a near-interface interstitial H atom in the SiO$_2$-on-GaN(1$\bar{1}$00) stack (d = 2.9 Å from interface 2 into a-SiO$_2$, bonding: 1 O (q = +1), 2 Ga (q = -1)) was studied in HSE06 hybrid DFT (remark: one site in one model; a metastable level; its depth differs with its charge; this method missed its lab check), where its thermodynamic charge transition level ε(0/-1) referenced to the GaN valence band maximum equals 2.39 eV, its depth of the (0/-1) level below the GaN conduction band minimum equals 0.82 eV, its E$_t$ − E$_v$ (0/-1), a-SiO$_2$ equals 3.57 eV and its thermodynamic transition level (0/-1), energy below the conduction band minimum of amorphous SiO$_2$ equals 3.90 eV.
Within HSE06 hybrid DFT, an N vacancy near the interface of a Si$_3$N$_4$ layer on the polar faces of GaN (GaN (0001) Ga-face against Si$_3$N$_4$, interface 1, 1.4 Å into GaN, site bonded to 4 Ga) (remark: one site in one model; a lower state of another sort isn't counted; this method missed its lab check) is found to have a thermodynamic charge transition level ε(0/-1) referenced to the GaN valence band maximum of 3.20 eV, a depth of the (0/-1) level below the GaN conduction band minimum of 0.01 eV, an E$_t$ − E$_v$ (0/-1), a-Si$_3$N$_4$ of 2.66 eV and a thermodynamic transition level (0/-1), energy below the conduction band minimum of amorphous Si$_3$N$_4$ of 1.78 eV.
a near-interface interstitial O atom in the Al$_2$SiO$_5$-on-GaN(0001) stack (4.6 Å into a-Al$_2$SiO$_5$ from interface 2, N-face GaN(000$\bar{1}$)/a-Al$_2$SiO$_5$, bonded to 2 Al + 1 O for q = 0, to 2 Al for q = -2) was studied in HSE06 hybrid DFT (remark: one site in one model; a metastable level; includes a wider rearrangement of the stack; the defect moves or rebonds away from this site; its depth differs with its charge; this method missed its lab check), where its thermodynamic charge transition level ε(-1/-2) referenced to the GaN valence band maximum equals 0.94 eV, its depth of the (-1/-2) level below the GaN conduction band minimum equals 2.27 eV, its E$_t$ − E$_v$ (-1/-2), a-Al$_2$SiO$_5$ equals 1.82 eV and its thermodynamic transition level (-1/-2), energy below the conduction band minimum of amorphous Al$_2$SiO$_5$ equals 3.89 eV.
Within HISS, Ga-vacancy defect near the interface of a pseudomorphically strained Al$_{0.25}$Ga$_{0.75}$N epilayer on GaN(0001) (GaN side of interface 1, the Ga-face (0001) of GaN facing Al$_{0.25}$Ga$_{0.75}$N, 1.0 Å in, 4 N neighbours) (remark: one site in one model; a metastable level in HSE06; the defect moves or rebonds away from this site; a broken-symmetry spin state; the same calculation in HSE06 missed its lab check) is found to have a thermodynamic charge transition level ε(+2/+1) referenced to the GaN valence band maximum of 0.25 eV.
Within TASK, a near-interface interstitial H atom in the HfO$_2$-on-GaN(0001) stack (N-face (000$\bar{1}$) GaN/HfO$_2$ interface 2, 0.1 Å on the GaN side, bonded to 1 N in charge state +1, to 3 Hf in charge state -1) (remark: one site in one model; a metastable level in HSE06; includes a wider rearrangement of the stack; the H stays a proton, with its electrons on the stack's own atoms; not converged with the cell's size; the same calculation in HSE06 missed its lab check) is found to have a thermodynamic charge transition level ε(0/-1) referenced to the GaN valence band maximum of 1.14 eV.